Simulation summary

GGA-PBEsol run on rutile SnO2, initial structure: Imma finished: energy relative to the rutile phase = -0.04 meV per atom
rigid-ion Morse (force field) run on pyrite-type GeO2 finished: energy relative to the rutile phase = 334.8 meV per atom